Simulation summary

With r2SCAN, we obtain for Ba3Ge2Mg (No. 224) (remark: doubtful: the cell and its end members may not have kept one structure) an enthalpy of mixing ΔH_mix from the Fm-3m end members Mg2Ge and Ba2Ge of 163.9 meV/atom.